We ran rev-vdW-DF2+SOC on YHI₂ in P6₃/mmc and found that its electron effective mass m* is 0.71 m_e.